Calculations on a nickel atom occupying a zinc lattice site in zinc oxide (ZnO) (charge +1, spin 3/2, about C3v symmetry, nucleus: Zn with 4 O at 1.96 to 2.03 Å, 3.22 Å from the atom with the most spin, mean of 3 alike) with PBEsol on HSE06 geometries yield a C_Q(⁶⁷Zn) of 10.1 MHz and a ∫(ρ↑ − ρ↓) dV over the atom's Voronoi cell of 0.009 electrons.